Calculated properties

interstitial C near the interface of SiO2 with the polar 4H-SiC faces, (0001) and (000-1) (2.4 Å into the 4H-SiC from interface 2, the C face, (000-1), of 4H-SiC against SiO2, bonded to 2 C at charge +2, bonded to 2 C + 2 Si at charge -2) was studied in TASK (remark: one site in one model; one charge is only metastable; the same calculation in HSE06 missed its lab check), where its -1/-2 trap level above the valence band edge of 4H-SiC equals 2.98 eV.